When AlIn₂AsSb₂(112̄0) surface (space group P3m1, no. 156) (9.0 Å thick) is calculated with DFT (r2SCAN), the electron affinity is 3.85 eV.